formula, space group, theory, ρ × λ (worst axis) [×10⁻¹⁶ Ω m²]
PdAu3, Pmmn, DFT (r2SCAN), 12.1
Sc2PtZn16, "R3m, no. 160", DFT (r2SCAN), 23.0